Simulation summary

We ran Tersoff (force field) on SiGe in R3m, rhombohedral (+2.4% (0001) biaxial strain, out-of-plane dimension fixed) and found that its lowest optical phonon at the zone centre (negative if imaginary) is 168.8 cm⁻¹.
We ran GFN1-xTB (tight binding) on Al4P3As in Cm, monoclinic and found that its lowest optical phonon at the zone centre (negative if imaginary) is 72.86 cm⁻¹.
When ScHO2 in Cmc21 (at 6 GPa) is calculated with r²SCAN+D3(BJ), the lowest optical phonon at the zone centre (negative if imaginary) is 179.6 cm⁻¹.
We ran GGA-PBEsol on CaBaSb4O12 in P-31m, trigonal and found that its lowest optical phonon at the zone centre (negative if imaginary) is 63.45 cm⁻¹.
When tetragonal WSi2 in I4/mmm, tetragonal (-1.5% (100) biaxial strain, out-of-plane dimension fixed) is calculated with MACE-MPA-0 (machine-learned potential), the lowest optical phonon at the zone centre (negative if imaginary) is 259.1 cm⁻¹.
We ran revPBE on CuRu in P4/mmm, tetragonal and found that its lowest optical phonon at the zone centre (negative if imaginary) is 147.1 cm⁻¹.
We ran GGA-PBE on GeSnO3 in Amm2, orthorhombic (under 2.5 GPa) and found that its lowest optical phonon at the zone centre (negative if imaginary) is -218.7 cm⁻¹.
We ran PET-OMat-S (machine-learned potential) on AgNiCo10 in P3m1, trigonal and found that its lowest optical phonon at the zone centre (negative if imaginary) is 32.47 cm⁻¹.
When ZrBeSi in P63/mmc (-3% biaxial strain in the (11-20) plane) is calculated with GGA-PBEsol, the lowest optical phonon at the zone centre (negative if imaginary) is 192.9 cm⁻¹.
We ran GFN1-xTB (tight binding) on GeSi3 in R3m, rhombohedral ((0001) biaxial strain, ε = -1.2%) and found that its lowest optical phonon at the zone centre (negative if imaginary) is 78.53 cm⁻¹.
When BiCuLi in F-43m, cubic is calculated with vdW-DF-cx, the lowest optical phonon at the zone centre (negative if imaginary) is 131.1 cm⁻¹.
We ran PBE+D3(BJ) on ZnTe in P6222 and found that its lowest optical phonon at the zone centre (negative if imaginary) is 39.98 cm⁻¹.
We ran PBE+D3(BJ) on Al4Te2SeS in P3m1, trigonal ((0001) biaxial strain, ε = -3%) and found that its lowest optical phonon at the zone centre (negative if imaginary) is 20.77 cm⁻¹.
When NbZrPb2O6 in P4/mmm, tetragonal is calculated with SevenNet-0 (machine-learned potential), the lowest optical phonon at the zone centre (negative if imaginary) is -112.9 cm⁻¹.
We ran r²SCAN on In4YN5 in C2/m, monoclinic and found that its lowest optical phonon at the zone centre (negative if imaginary) is 114.5 cm⁻¹.
When Nb2ZrPb3O9 in Cm, monoclinic is calculated with GGA-PBEsol, the lowest optical phonon at the zone centre (negative if imaginary) is 16.41 cm⁻¹.